CdI3 (C2) by r2SCAN meta-GGA (remark: doubtful) => average electron effective mass 1.24 m₀
ZrLa2N2Se2 (I4/mmm, #139) by DFT (PBEsol) => formation energy from the elements -1.86 eV atom⁻¹
Cd2Pb3S5 (R-3m, #166) by DFT (PBEsol) => reciprocal of the direction-averaged inverse hole effective mass 0.564 m₀
C6H4F8N2O6 (P-1), -1% uniaxial strain along [100] by DFT-LDA => calculated bandgap energy 4.26 eV
ordered TlAlSe1.5Te0.5 (Pm, #6) by rev-vdW-DF2 => Tl-site bond length averaged over the 4 nearest neighbours 2.874 Å
GaTi3N2 (P63/mmc, #194), at 5 GPa by r2SCAN meta-GGA => cell parameter a 2.973 Å, c lattice constant 17.98 Å, crystal density 5.823 g/cc, mean NN distance 2.178 Å, shortest bond length from Ga to its first coordination sphere 2.735 Å, first-shell Ga bond distance (max.) 2.973 Å
PbPt5Ge (P4/mmm, #123) by MACE-MPA-0 (machine-learned potential) => bulk modulus K 182 GPa
1T''-VTe2 (C2/m, #12) by BEEF-vdW => electronic density of states near the Fermi level (within about 0.2 eV) 0.611 states/eV per atom